(1 1 0) tetragonal Pd-Ag-Ga compound Pd2AgGa surface (P4/mmm), 8.2-Å-thick slab
functional: r²SCAN
work function Φ: 4.61 eV

tetragonal Co-Pd-Zn compound CoPd6Zn (P4/mmm), neutral O_i, 32-site supercell
functional: PBEsol
density of states N(E) averaged over approximately EF ± 0.4 eV: 1.100 states/eV per atom
spin polarisation of the electronic states near the Fermi level: -34.92 %
largest single-site spin moment (m_max): 2.082 Bohr magnetons

orthorhombic hafnium zinc carbide (Hf2ZnC) (Cmcm), (0 0 1)-oriented surface, 4.5-Å-thick slab
functional: r²SCAN
density of states N(E) averaged over approximately EF ± 0.2 eV: 0.599 states/eV per atom

rhombohedral AlPSe3 (R3)
functional: r²SCAN+D3(BJ)
electron effective mass m*: 0.32 m_0

monoclinic La-Ni compound La2Ni (C2/m)
functional: HISS
computed Eg: 0.00 eV

RuNi2Cu (R3m), (11-20) surface, 6.4 Å film
functional: GAM
remark: doubtful: it includes the strain energy of another functional's geometry
E_surf: 2.18 J/m2

rhombohedral CaHPZn (R-3m)
functional: LDA
harmonic mean of the directional hole effective masses: 0.258 m_0

Ga2SSe, sheet
functional: r²SCAN
ionization energy: 6.22 eV

monoclinic AlAs3BGa (Pm), S_As (site 6 of 6), 1 of 24 replaced
functional: PBEsol
a: 6.670 Å
length of lattice vector b: 3.764 Å
c-axis length: 9.243 Å
lattice volume change on a per-atom basis: -0.383 %

tetragonal strontium chromium fluoride (SrCrF4) (I4/mcm), neutral Sr_i, 24-site supercell
functional: PBEsol+DMFT
largest persistent d-electron local moment in the paramagnet: 4.923 Bohr magnetons
maximum short-time (τ = 0) d-shell moment: 4.931 Bohr magnetons

Fr2TlAlF6 (Fm-3m)
functional: PET-MAD-S 1.6 (machine-learned potential)
aggregate compressional wave velocity VP: 3.003 km s⁻¹
polycrystalline transverse sound velocity: 1.557 km s⁻¹
Debye temperature from elastic wave velocities: 193.1 K

monoclinic AsBi3S3 (P2_1/m), neutral V_As, supercell size: 28 atoms, reference: pure elements
functional: PBEsol
defect formation energy: 1.29 eV

monoclinic Ca2O5Te (C2/c), neutral Te_Ca, 32-site supercell
functional: HSEsol
computed largest spacing between adjacent energy levels near the Fermi level: 2.272 eV
computed energy separation between the highest filled and lowest empty states: 2.272 eV

Y2Sc4InN7 (C2/m), neutral Y vacancy, 42-atom cell, from the pure elements
functional: r²SCAN
defect formation energy: 9.45 eV

monoclinic tantalum palladium telluride (TaPdTe2) (P2_1/c), sheet, thickness 1 layer
functional: rVV10
computed Eg: 0.00 eV

tetragonal barium niobium sulfide (Ba3Nb2S7) (I4/mmm), Sb_Nb, 1 of 4 replaced
functional: PBEsol
density of states N(E) averaged over approximately EF ± 0.4 eV: 0.297 states/eV per atom